DFT results

thermal ALD of Rh on Rh(211) from Rh(C2H4)2(acac), then N2H4, doses: 10 Pa for 2 s then 100 Pa for 10 s, with 5 s purges, acac: acetylacetonate; a mean-field microkinetic model on rev-vdW-DF2 (worse than guessing on published processes) (remark: this model missed its lab check; every site acts as a step edge in the model; the model has no sink for the precursor's carbon, so any that stays limits growth; no growth of Rh, with solid C favoured; that may be false, as this functional puts deposition too far uphill; not yet steady); net Rh growth per cycle (100 °C) 0.042 atoms/nm²